DFT results

Formula, Symmetry, Theory, n(Mn 3d) per atom summed over filled states, Mn 3d-band center vs. EF (occupied states) [eV], n(Ti 3d) per atom summed over filled states, Ti 3d-band center vs. EF (occupied states) [eV], n(S 3p) per atom summed over filled states, S 3p-band center vs. EF (occupied states) [eV]
Ti3MnS6, "P-31c, no. 163", r2SCAN, 5.3, -3.44, 2.7, -3.34, 4.7, -3.94